| Compound | Symmetry | Case | Functional | Remark | Result |
|---|---|---|---|---|---|
| NbBaTlO4 | P212121 | - | HSE06 | - | calculated minimum vertical gap between the valence and conduction bands 4.88 eV; calculated band gap with SOC 4.50 eV |
| Al2MgSiP4 | Pmn21 | temperature: 300, grain: 20 | HSE06 | - | κ_L along c at 300 K (HSE06, phonon BTE) 34.99 W/m-K |
| Hg2PoTe | Cmmm | - | r2SCAN+rVV10 | without spin-orbit coupling | calculated E_gap 0.0 eV |
| CoMnSi4 | C2/m | - | r2SCAN | - | magnetization M 0.0 μB per atom |
| PdAg2O3 | R32 | temperature: 900, bands: hse06, carriers: electrons, doping: 19 | r2SCAN's bands fitted to HSE06's (with spin-orbit coupling) | - | E_CBM − E_VBM of the bands used (HSE06+SOC) 1.28 eV |
| Cd2RaSb2 | Pnma | temperature: 600, bands: hse06, carriers: electrons, doping: 19 | strained cells' levels (r2SCAN, without spin-orbit coupling) | - | electron deformation potential 4.3 eV |
| beryllium telluride | P42/mnm | - | r2SCAN | - | magnetization M 0.0 μB per atom |
| BiSnAsS | R3m | - | rev-vdW-DF2 | - | magnetization M 0.0 μB per atom |
| Nb3NiBiPb3O13 | Cc | - | r2SCAN | - | enthalpy of formation -2.1 eV/atom |
| ordered GeSe0.5S0.5 | P21/m | - | optB86b-vdW | - | average volume per atom 22 Å3/atom |
| WZnN2 | P3m1 | temperature: 300 | r2SCAN | - | relative weight of four-phonon processes in the scattering of heat-conducting phonons at 300 K (r2SCAN Boltzmann transport) 8.7 %; phonon mean free path at which the normalized cumulative κ_L reaches 0.5 (BTE with r2SCAN, T = 300 K) 40.1 nm |
| VRbCs2Te3Se | Pmn21 | - | r2SCAN+rVV10 | - | average volume per atom 41 Å3/atom |
| V4Ca4Na4KO16F | I-4 | - | HSE06 | - | calculated E_gap 5.4 eV |
| CuSmO3 | Pnma | - | r2SCAN+U | - | shear modulus μ 61 GPa; elastic modulus (E) 159 GPa |
| HgTa2C | P63/mmc | - | r2SCAN | - | magnetization M 0.0 μB per atom |
| Zr6N5 | P4/mmm | - | r2SCAN | - | ρ 7.08 g/cm^3; decomposition energy (negative if stable) 40 meV per atom; atomization energy per atom 7.04 eV/atom; density of states at the Fermi energy 0.55 per eV per atom |